Computed values

Q: What does GGA-PBEsol give for the (0001) surface of V2WMo2 (R-3m) (17.7 Å film)?
A: The γ_surf is 3.4 J m⁻².

Task: estimate the GGA-PBEsol result for the monoclinic Mo3 Si4 Ti2(100) surface (No. 14) (slab thickness = 12.3 Å).
Answer: WF 4.7 eV

Q: What does SCAN+rVV10 give for a substitutional chlorine dopant (Cl_C) (site 1 of 2) in graphite (C) (No. 194) (1 in every 48 substituted) (remark: doubtful: the cell's symmetry or starting geometry may have kept it from a lower structure)?
A: The substitution energy is 10.0 eV.

Task: estimate the PBEsol+D3 result for the rhombohedral As1 Br6 K1 Li2(11-20) surface (No. 148) (slab thickness = 6.7 Å) (remark: doubtful: it includes the strain energy of another functional's geometry).
Answer: γ_surf 0.3 J m⁻²

Q: What does LDA give for CaScB4 (P6/mmm)?
A: The density of states within about 0.2 eV of the Fermi energy is 0.232 states/eV per atom.

Q: What does GGA-PBEsol give for ruthenium on the zirconium site (Ru_Zr) (site 1 of 4) in trigonal Te6 Zr5 (No. 164) (1 in every 15 substituted)?
A: The density of states within about 0.4 eV of the Fermi energy is 0.673 states/eV per atom.

Q: What does GGA-PBEsol give for the neutral phosphorus vacancy (V_P) in tetragonal P1 S1 U1 (No. 129) (supercell of 24 atoms)?
A: The density of states within about 0.4 eV of the Fermi energy is 1.676 states/eV per atom, the near-E_F spin polarization is 61.51 % and the maximum site-projected spin moment is 1.726 μB.

Task: estimate the SCAN result for Pt substituting for Cu in AuCu2InSn4 (P-3m1) (1 in 8) (remark: doubtful: it includes the strain energy of another functional's geometry).
Answer: substitution energy -1.4 eV

Task: estimate the HSE result for hexagonal B1 Fe1 Ta1 (No. 189).
Answer: density of states within about 0.2 eV of the Fermi energy 0.517 states/eV per atom

Q: What does GGA-PBEsol give for the neutral calcium vacancy (V_Ca) in tetragonal ordered CaZn2Ge0.5Si1.5 (No. 115) (supercell of 30 atoms)?
A: The density of states within about 0.4 eV of the Fermi energy is 0.229 states/eV per atom.

Q: What does GAM give for Ti substituting for Mo (site 2 of 2) in Mo2Ir5Pt (Amm2) (1 in 8)?
A: The density of states within about 0.4 eV of the Fermi energy is 0.733 states/eV per atom.

Q: What does HISS+SOC give for the tetragonal Cs1 H4 K1 Pd1(100) surface (No. 119) (slab thickness = 15.2 Å)?
A: The theoretical band gap is 4.1 eV.